Calculated properties

Task: estimate the DFT (PBEsol) result for Zr6MoWN12 (Cm, no. 8) (+1.5% [010] uniaxial strain) (remark: doubtful).
Answer: hole mass (harmonic mean over directions) 1.517 m_e

Q: What does DFT (r2SCAN) give for Ca2Pt2Al (Immm, no. 71) (+0.75% [001] uniaxial strain)?
A: The density of states within about 0.2 eV of the Fermi level is 0.380 states/eV per atom, the energy relative to the unstrained cell is 0.336 meV/atom and the uniaxial stress, positive in tension is 0.669 GPa.

Q: What does HSEsol give for B7As3Sb4 (R3, no. 146) (ε_biax = -2.4% in the (0001) plane)?
A: The calculated smallest direct gap is 2.309 eV.

Task: estimate the HSEsol result for Zr2MoGe6 (C222, no. 21).
Answer: density of states within about 0.2 eV of the Fermi level 0.210 states/eV per atom

Q: What does DFT (PBEsol) give for Sr4Ir4Ga2SnGe (I4mm, no. 107)?
A: The formation energy is -0.52 eV/atom.

Task: estimate the hybrid DFT (HSE06) result for TiVCSi (P-3m1) (-0.8% uniaxial strain along [0001]).
Answer: calculated band gap 0.00 eV

Q: What does PBEsol+DMFT give for YMn3Ga9 (C2/m) (+3% uniaxial strain along [001])?
A: The largest lasting moment of a d shell in the paramagnet is 1.628 μB, the largest instantaneous moment of a d shell is 2.470 μB and the mass enhancement of the quasiparticles is 2.697.

Task: estimate the DFT (PBEsol) result for LaRuRhPt3 (Imma).
Answer: lowest optical phonon at the zone centre (negative if imaginary) 46.02 cm⁻¹

Q: What does TM give for AlSbSe (P2_1/m, no. 11) (lattice fixed to that of AlBiSe)?
A: The calculated smallest direct gap is 1.600 eV.

Q: What does DFT (r2SCAN) give for Mg6CuGa (Amm2, no. 38) (sheared by +2.25% between the [100] and [010] axes) (remark: doubtful: the k-mesh, or the interpolation on it, may be too coarse)?
A: The density of states within about 0.2 eV of the Fermi level is 0.266 states/eV per atom.

Task: estimate the DFT (PBEsol) result for Sr2CuCrO3S (Pmmn, no. 59) (moments alternating up-down-up-down).
Answer: largest spin moment on one atom 2.662 μB and energy relative to the parallel start -2.220 meV per Cr atom

Q: What does DFT-LDA give for Rb3ClBr2 (P-3m1, no. 164)?
A: The elastic constant C33 is 24.93 GPa, the elastic constant C44 is 16.02 GPa, the Poisson's ratio (Hill average) is 0.307, the longitudinal speed of sound in a polycrystal is 2.999 km/s, the transverse speed of sound in a polycrystal is 1.583 km/s and the elastic Debye temperature is 160.0 K.